Q: What does transition-state theory on r²SCAN+rVV10 (no better than guessing on published processes) give for the initial uptake of bis(ethylcyclopentadienyl)ruthenium after the inhibitor benzenethiol (100 Pa; a full layer wherever it stays) on bare Cu(111) versus methylated amorphous SiO2 (a model of SiOCH), with 2.8 Si-CH3 and 1.4 OH per nm² (precursor at 10 Pa) (remark: this method missed its lab check on sticking probabilities; first steps on ideal surfaces, not a film's selectivity; one patch of a glass that a learned potential made; the limits are for a further step that takes 1 s or no time; the slab may have a lower form; this approach missed its lab check on selectivity; uptake on Cu(111) is rough; uptake on SiOCH may be too high)?
A: The lower limit of log10 of the uptake-rate ratio Cu(111)/SiOCH at 150 °C is -26.9, the lower limit of log10 of the uptake-rate ratio Cu(111)/SiOCH at 250 °C is -19.2, the lower limit of log10 of the uptake-rate ratio Cu(111)/SiOCH at 350 °C is -16.8, the upper limit of the log10 uptake-rate ratio Cu(111)/SiOCH at 150 °C is -14.5, the upper limit of the log10 uptake-rate ratio Cu(111)/SiOCH at 250 °C is -12.4 and the upper limit of the log10 uptake-rate ratio Cu(111)/SiOCH at 350 °C is -11.1.